SiO2/4H-SiC(11-20) stack, C atom (bonded to 3 Si at 1.75 to 1.78 Å; 2.9 Å from the defect's centre; 1.0 Å into the 4H-SiC from the interface) at a C vacancy (charge 0; 2.2 Å into the 4H-SiC from the interface) in a stack
functional: HSE
remark: one small model of the interface; atoms move off their sites
net charge on C from ground-state IAO population analysis: -1.25 e